## SeS2 (C2)
r2SCAN+rVV10 results
B/G: 1.98
speed of sound (longitudinal): 3.09 km s⁻¹
transverse sound velocity: 1.70 km s⁻¹
Debye sound velocity vD: 1.89 km s⁻¹
θ_Debye: 192 K
κL,min: 0.42 W/(m·K)

## Sr2AuGe2Si (Fmmm)
r2SCAN results
remark: metallic, and in good metals electrons carry most of the heat
B/G: 1.37
speed of sound (longitudinal): 4.48 km s⁻¹
transverse sound velocity: 2.72 km s⁻¹
Debye sound velocity vD: 3.01 km s⁻¹
θ_Debye: 308 K
κL,min: 0.65 W/(m·K)

## SnInIrCa (Cmc21)
r2SCAN results
remark: metallic, and in good metals electrons carry most of the heat
B/G: 2.05
speed of sound (longitudinal): 3.94 km s⁻¹
transverse sound velocity: 2.14 km s⁻¹
Debye sound velocity vD: 2.39 km s⁻¹
θ_Debye: 253 K
κL,min: 0.58 W/(m·K)

## ZnY6Se5 (C2/m)
r2SCAN results
remark: metallic, and in good metals electrons carry most of the heat
B/G: 1.61
speed of sound (longitudinal): 4.87 km s⁻¹
transverse sound velocity: 2.84 km s⁻¹
Debye sound velocity vD: 3.15 km s⁻¹
θ_Debye: 324 K
κL,min: 0.70 W/(m·K)

## Rb2AgBr3 (Pnma)
r2SCAN+rVV10 results
B/G: 2.29
speed of sound (longitudinal): 2.60 km s⁻¹
transverse sound velocity: 1.36 km s⁻¹
Debye sound velocity vD: 1.53 km s⁻¹
θ_Debye: 141 K
κL,min: 0.28 W/(m·K)

## PtMn3S8 (R-3m)
r2SCAN+rVV10 results
B/G: 1.74
speed of sound (longitudinal): 3.93 km s⁻¹
transverse sound velocity: 2.24 km s⁻¹
Debye sound velocity vD: 2.49 km s⁻¹
θ_Debye: 278 K
κL,min: 0.66 W/(m·K)

## GaSiP3 (Pnma)
r2SCAN results
B/G: 1.43
speed of sound (longitudinal): 6.68 km s⁻¹
transverse sound velocity: 4.02 km s⁻¹
Debye sound velocity vD: 4.44 km s⁻¹
θ_Debye: 502 K
κL,min: 1.2 W/(m·K)

## SrAg4Al9 (I4/mcm)
r2SCAN results
remark: metallic, and in good metals electrons carry most of the heat
B/G: 4.53
speed of sound (longitudinal): 4.56 km s⁻¹
transverse sound velocity: 1.88 km s⁻¹
Debye sound velocity vD: 2.13 km s⁻¹
θ_Debye: 240 K
κL,min: 0.66 W/(m·K)

## In3Ag2IrY3 (P-62m)
r2SCAN results
remark: metallic, and in good metals electrons carry most of the heat
B/G: 2.51
speed of sound (longitudinal): 3.98 km s⁻¹
transverse sound velocity: 2.03 km s⁻¹
Debye sound velocity vD: 2.28 km s⁻¹
θ_Debye: 240 K
κL,min: 0.56 W/(m·K)

## Cd8Pt4Ca3 (Fm-3m)
r2SCAN results
remark: metallic, and in good metals electrons carry most of the heat
B/G: 3.24
speed of sound (longitudinal): 3.57 km s⁻¹
transverse sound velocity: 1.67 km s⁻¹
Debye sound velocity vD: 1.88 km s⁻¹
θ_Debye: 204 K
κL,min: 0.51 W/(m·K)

## TaTi3Ge2C2 (P3m1)
r2SCAN results
remark: metallic, and in good metals electrons carry most of the heat
B/G: 1.69
speed of sound (longitudinal): 6.52 km s⁻¹
transverse sound velocity: 3.75 km s⁻¹
Debye sound velocity vD: 4.16 km s⁻¹
θ_Debye: 520 K
κL,min: 1.4 W/(m·K)

## FePt (Pmma)
r2SCAN results
remark: metallic, and in good metals electrons carry most of the heat
B/G: 2.94
speed of sound (longitudinal): 4.55 km s⁻¹
transverse sound velocity: 2.20 km s⁻¹
Debye sound velocity vD: 2.48 km s⁻¹
θ_Debye: 306 K
κL,min: 0.86 W/(m·K)
measured: FePt (L1_0, P4/mmm): Debye temperature 340 K (correlated Debye model)

## Ti4Y3CaO12 (P1)
r2SCAN+U results
B/G: 2.13
speed of sound (longitudinal): 7.72 km s⁻¹
transverse sound velocity: 4.14 km s⁻¹
Debye sound velocity vD: 4.63 km s⁻¹
θ_Debye: 609 K
κL,min: 1.7 W/(m·K)

## Al12V (Im-3)
r2SCAN results
remark: metallic, and in good metals electrons carry most of the heat
B/G: 1.72
speed of sound (longitudinal): 7.40 km s⁻¹
transverse sound velocity: 4.23 km s⁻¹
Debye sound velocity vD: 4.70 km s⁻¹
θ_Debye: 551 K
κL,min: 1.4 W/(m·K)

## CuPt3Ba4 (Pmm2)
r2SCAN results
remark: metallic, and in good metals electrons carry most of the heat
B/G: 2.30
speed of sound (longitudinal): 2.72 km s⁻¹
transverse sound velocity: 1.43 km s⁻¹
Debye sound velocity vD: 1.60 km s⁻¹
θ_Debye: 153 K
κL,min: 0.32 W/(m·K)

## YPd9Zn2 (P4/mmm)
r2SCAN results
remark: metallic, and in good metals electrons carry most of the heat
B/G: 4.18
speed of sound (longitudinal): 4.41 km s⁻¹
transverse sound velocity: 1.88 km s⁻¹
Debye sound velocity vD: 2.12 km s⁻¹
θ_Debye: 254 K
κL,min: 0.73 W/(m·K)